Calculated properties

- Si(100)-(2×1) with F-saturated dimers (1 F on each dimer Si), one impact of a neutral 25 eV Kr atom, incident along the normal, on a line that passes 1.31 Å from Si 2.5 Å below the top and 0.63 Å from Si 3.9 Å below the top, slab at 0 K, at the moment of the greatest force on the projectile: r²SCAN+rVV10 on r²SCAN geometries (remark: not checked against measurements; one trajectory, not a mean) E<sub>pot</sub> − E<sub>pot</sub>(slab at rest, projectile at ∞) 10.01 eV
- fluorinated monoclinic HfO2(-111), with 18.3 F per nm², one impact of a neutral 50 eV Ar atom, incident along the normal, on a line that passes 1.88 Å from F 1.8 Å above the top and 1.18 Å from F 1.2 Å above the top, slab at 0 K, at the moment of the greatest force on the projectile: RPBE on r²SCAN geometries (remark: not checked against measurements; one trajectory, not a mean) E<sub>pot</sub> − E<sub>pot</sub>(slab at rest, projectile at ∞) 19.83 eV
- reconstructed a-SiO<sub>2</sub> surface with F, one impact of a neutral 50 eV Ar atom, incident along the normal, on a line that passes 0.56 Å from F 1.4 Å below the top and 0.92 Å from Si 2.3 Å below the top, slab at 0 K, at the moment of the greatest force on the projectile: r²SCAN+rVV10 on r²SCAN geometries (remark: not checked against measurements; one trajectory, not a mean; a learned potential made the glass) E<sub>pot</sub> − E<sub>pot</sub>(slab at rest, projectile at ∞) 15.71 eV
- β-Si<sub>3</sub>N<sub>4</sub>(0001) with 6.0 NH<sub>2</sub> and 6.0 NH per nm² after 4.0 NH<sub>2</sub> per nm² were exchanged for Cl, one impact of a neutral 25 eV Ar atom, incident along the normal, aimed at a point 0.1 Å from the highest Si atom, on a line that passes 0.53 Å from H 0.8 Å above the top and 0.93 Å from N at the top, slab at 0 K, at the moment of the greatest force on the projectile: RPBE on r²SCAN geometries (remark: not checked against measurements; one trajectory, not a mean) E<sub>pot</sub> − E<sub>pot</sub>(slab at rest, projectile at ∞) 6.69 eV
- reconstructed a-Al<sub>2</sub>O<sub>3</sub> surface with F, one impact of a neutral 35 eV Ar atom, incident along the normal, aimed at a point 0.1 Å from the highest Al atom, on a line that passes 0.84 Å from F 1.3 Å above the top and 0.10 Å from Al at the top, slab at 0 K, at the moment of the greatest force on the projectile: r²SCAN+rVV10 on r²SCAN geometries (remark: not checked against measurements; one trajectory, not a mean; a learned potential made the glass) E<sub>pot</sub> − E<sub>pot</sub>(slab at rest, projectile at ∞) 8.79 eV
- bare TiN(100), one impact of a neutral 5 eV F atom, incident along the normal, on a line that passes 1.08 Å from N at the top and 1.12 Å from Ti 0.2 Å below the top, slab at 0 K, at the moment of the greatest force on the projectile: r²SCAN+rVV10 on r²SCAN geometries (remark: not checked against measurements; one trajectory, not a mean) E<sub>pot</sub> − E<sub>pot</sub>(slab at rest, projectile at ∞) 1.85 eV
- single layer of MoS<sub>2</sub>, one impact of a neutral 25 eV N atom, incident along the normal, on a line that passes 1.44 Å from S at the top and 1.89 Å from S at the top, slab at 0 K, at the moment of the greatest force on the projectile: DFT (r2SCAN) (remark: not checked against measurements; one trajectory, not a mean) E<sub>pot</sub> − E<sub>pot</sub>(slab at rest, projectile at ∞) 3.58 eV
- GaN(0001), with three Cl for every four top Ga atoms, one impact of a neutral 25 eV Ar atom, incident along the normal, aimed at a point 0.1 Å from the highest Ga atom, on a line that passes 1.78 Å from Cl 1.8 Å above the top and 1.85 Å from Cl 1.8 Å above the top, slab at 0 K, at the moment of the greatest force on the projectile: PBEsol on r²SCAN geometries (remark: not checked against measurements; one trajectory, not a mean) E<sub>pot</sub> − E<sub>pot</sub>(slab at rest, projectile at ∞) 10.12 eV
- bare Si0.5Ge0.5(100), with buckled dimers (p(2×2)), one impact of a neutral 35 eV Ar atom, incident along the normal, aimed at a point 0.1 Å from the highest Si atom, on a line that passes 0.10 Å from Si 0.9 Å below the top and 1.97 Å from Ge 3.1 Å below the top, slab at 0 K, at the moment of the greatest force on the projectile: r²SCAN+rVV10 on r²SCAN geometries (remark: not checked against measurements; one trajectory, not a mean) E<sub>pot</sub> − E<sub>pot</sub>(slab at rest, projectile at ∞) 16.68 eV